rev-vdW-DF2 gives an ordered monolayer of the carboxylic acid C12H25NO2 (R-COOH → RCOO* + ½ H2, R = 11-aminoundecyl) on unmodified copper (100) (areal density 3.94 nm⁻², 1-molecule supercell) (remark: not checked against measurements) a SAM formation energy per molecule vs the unfunctionalized surface and gas-phase precursor (negative if exothermic) of -1.88 eV, a grafting energy per unit area from the vapour onto the ungrafted surface (negative = favourable) of -7.4 eV/nm² and a substrate work function before coating of 4.82 eV.
rev-vdW-DF2 gives an ordered monolayer of the phosphonic acid C4H11O3P (R-PO(OH)2 → RPO3H* + H*, R = butyl, H* on a surface anion) on clean GaN(101̄0) surface (areal density 3.04 nm⁻², 1-molecule supercell) (remark: not checked against measurements; protons moved, so the layer isn't quite the equation's product) a SAM formation energy per molecule vs the unfunctionalized surface and gas-phase precursor (negative if exothermic) of -5.43 eV and a grafting energy per unit area from the vapour onto the ungrafted surface (negative = favourable) of -16.5 eV/nm².